Q: What does MS2 give for tetragonal Pb$_{2}$CaNAs (P4/mmm)?
A: The average volume per atom is 22.8 Å³ per atom.

Q: What does r²SCAN give for rhombohedral PbMgSe$_{2}$ (R$\bar{3}$m) (P$\bar{1}$ ordering, 50% unlike pairs)?
A: The average volume per atom is 24.9 Å³ per atom.

Q: What does GGA-PBEsol give for trigonal Ti$_{3}$NO$_{2}$ (P$\bar{3}$m1)?
A: The average volume per atom is 9.5 Å³ per atom.

Q: What does GGA-PBEsol give for monoclinic MgCu$_{2}$SiSSe$_{3}$ (Cm) (Cm ordering, 50% unlike pairs)?
A: The average volume per atom is 20.7 Å³ per atom.